HSEsol predicts that an AuCa4N2Sn(010) slab (No. 38) (d_slab = 5.2 Å) has an E_vac − E_F of 3.08 eV.

r2SCAN meta-GGA gives a (100) film of Ti3PdAl2 (about 10 Å thick ({110} on the underlying tetragonal axes), with Zn for the outermost Al) (remark: doubtful) an E_vac − E_F of 3.81 eV.

mTASK predicts that a (010) thin film of InPt5 (with a thickness of about 12 Å) has an E_vac − E_F of 5.17 eV.

r2SCAN meta-GGA gives an AsPt(10-10) slab (No. 194) (d_slab = 6.7 Å) an E_vac − E_F of 5.04 eV.

DFT-LDA gives a Fe3RuTa2(10-10) slab (No. 194) (d_slab = 12.4 Å) (remark: doubtful) an E_vac − E_F of 4.15 eV.

DFT (PBEsol) gives the (11-20) surface of BaRhPd2Ga4 (R-3m) (4.2 Å film) an E_vac − E_F of 3.85 eV.

vdW-DF3-opt2 predicts that a PdRu5Zr6(001) slab (No. 71) (d_slab = 20.7 Å) has an E_vac − E_F of 4.32 eV.

HSE06 hybrid DFT predicts that a B2FeMn2(101) slab (No. 127) (d_slab = 5.1 Å) (remark: doubtful) has an E_vac − E_F of 4.12 eV.